Simulation summary

the aqueous cleavage of the In-O bond of InF2(H2O)-OIn(OH)2(H2O) (a cluster model of In2O3) by HF with H3O⁺, 3 further explicit waters, etchant at 1 mol/L, its parts already together, an alternative to the lowest path found, a path on which the metal first binds the new group by r2SCAN-D4/SMD//B3LYP-D4 (remark: this method missed its lab check; the metal has fewer neighbors than in many solids, so may react far more easily than its film; the metal may hold too few waters; ωB97M-V's barriers on metals are below measured ones; forms with a further bridge, which can be much lower, were left out) => Gibbs energy barrier at 25 °C (largest rise from the reactants or any minimum reached first) 61.7 kJ/mol
the aqueous cleavage of the Si-H bond of SiH(SiH3)2-H (a cluster model of silicon) by HF2⁻, 3 further explicit waters, etchant at 1 mol/L, associative path by ωB97M-V/SMD//B3LYP-D4 (remark: this method missed its lab check) => Gibbs energy barrier at 25 °C (largest rise from the reactants or any minimum reached first) 76.8 kJ/mol, log10 of the Eyring rate per bond in s⁻¹ (25 °C, 1 mol/L of etchant) -0.7, log10 of the second-order Eyring rate constant per bond in L mol⁻¹ s⁻¹ (25 °C, dilute limit) -0.7